DFT results

the SnS-type monolayer Ge$_{2}$SSe with Ge and S in the upper half and Ge and Se in the lower half (paraelectric reference structure, lattice constants of the ferroelectric phase) was studied in HSE06 on r²SCAN+rVV10 geometries (remark: not checked against measurements), where its relative energy E$_{rel}$ with the polar configuration as reference equals 717.10 meV per 4-atom cell.